Simulation summary

PET-OMAD-S (machine-learned potential) gives tetragonal V4NbC4 [I4/m] a lowest optical phonon frequency at Γ (imaginary shown as negative) of 170.2 cm⁻¹.
DFT (r2SCAN) gives orthorhombic Ir3PtAl4 [Pmmm] an electronic DOS in a window of about ±0.2 eV centered on the Fermi energy of 0.203 states/eV per atom.
DFT (PBEsol) predicts that rhombohedral Ca4N2ClI [R-3m] has a ΔHf of -1.51 eV/atom.
DFT (r2SCAN) predicts that rhombohedral Ba4As2HBr [R-3m] has a lowest optical phonon frequency at Γ (imaginary shown as negative) of 31.44 cm⁻¹, a mean high-frequency relative permittivity of 5.811 and a static refractive index n(0) averaged over directions of 2.410.
PET-OMat-S (machine-learned potential) gives rhombohedral Ga5N3P2 [R3m] (remark: without LO-TO splitting) a highest optical phonon frequency at Γ of 612 cm⁻¹.
DFT (PBEsol) predicts that NaInSe2 [P-3m1] (-1% biaxial strain in the (0001) plane) (remark: without LO-TO splitting) has a highest optical phonon frequency at Γ of 214 cm⁻¹.
DFT (r2SCAN) gives monoclinic Al4GeO8 [C2/m] (+1% uniaxial strain along [100]) a V/N of 9.9 Å³/atom.
DFT (r2SCAN) gives cubic MgTaRu2 [Fm-3m] a V/N of 15.0 Å³/atom.
hybrid DFT (HSE06) gives orthorhombic Ba2MgInZn2Ga4 [C222] a ΔHf of -0.40 eV/atom.
DFT (PBEsol) gives cubic YAgSn [F-43m] a lowest optical phonon frequency at Γ (imaginary shown as negative) of 142.3 cm⁻¹.
HISS predicts that tetragonal Zr2InAl [P4/mmm] (+0.5% biaxial strain in the (100) plane) has a V/N of 20.6 Å³/atom.
hybrid DFT (HSE06) predicts that rhombohedral Mg2Hg5S7 [R3m] (+1.5% shear strain between [0001] and [1-100]) has a calculated E_gap of 0.99 eV.
DFT (r2SCAN) predicts that monoclinic Au2CdSnS3Te [Cm] (remark: without LO-TO splitting) has a highest optical phonon frequency at Γ of 344 cm⁻¹.
r2SCAN+SOC gives trigonal Os3As2 [P-3m1] (+3% shear strain between [0001] and [11-20]) an electronic DOS in a window of about ±0.2 eV centered on the Fermi energy of 0.701 states/eV per atom, an elastic strain energy of 3.977 meV atom⁻¹ and a shear stress of 2.644 GPa.
SevenNet-0 (machine-learned potential) gives monoclinic BaSnAs [P2_1/m] a lowest optical phonon frequency at Γ (imaginary shown as negative) of 33.34 cm⁻¹.
r2SCAN+rVV10 gives Ba2InTaO6 [Fm-3m] a V/N of 14.2 Å³/atom.
MS0 predicts that trigonal SrLa2Se3 [P-3m1] has an electronic DOS in a window of about ±0.2 eV centered on the Fermi energy of 0.345 states/eV per atom.
DFT (r2SCAN) gives hexagonal BaSn2 [P6_3/mmc] (remark: doubtful) an unscreened plasma energy averaged over polarisation directions of 1.732 eV and a bare c-axis plasma frequency ωp,c of 1.481 eV.
PET-OMAD-S (machine-learned potential) gives GaAl2As2Sb [Imm2] a G_Hill of 34.49 GPa, an aggregate Young's modulus Y (VRH) of 86.83 GPa, an isotropic Poisson ratio (VRH) of 0.259, a Vickers hardness (empirical model) of 5.208 GPa, a speed of sound (longitudinal, polycrystalline) of 4.890 km/s and a speed of sound (shear waves, polycrystal) of 2.790 km/s.
LAK gives stannite-type Cu2CdSiTe4 (remark: doubtful: it includes the strain energy of another functional's geometry) a ΔHf of -0.24 eV/atom.
DFT (r2SCAN) predicts that tetragonal AgHg2GaTe4 [I-42m] has a ρ of 6.840 g/cm³, an average nearest-neighbor distance of 2.715 Å, a unit cell dimension a of 6.463 Å, a unit-cell parameter c of 12.66 Å and an avg. distance from Hg to its 4 NNs of 2.840 Å.
DFT (PBEsol) predicts that Cd2PtAg [P4/mmm] (on the lattice of Mg2PtAg) has a (ρλ)_c of 8.775 10⁻¹⁶ Ω m².
DFT (r2SCAN) predicts that CaPb2SnTe4 [P4/mmm] (+2.4% biaxial strain in the (001) plane, other dimensions held) has an elastic strain energy of 13.30 meV atom⁻¹ and an average in-plane normal stress (+ tensile, − compressive) of 2.444 GPa.
SOGGA gives Pd4AuSn [C2/m] (-0.75% uniaxial strain along [001]) a V/N of 15.5 Å³/atom.